Simulation summary

[r²SCAN+rVV10] CuGe2Sb2 [P-3m1]: atomic volume = 23.9 A^3/atom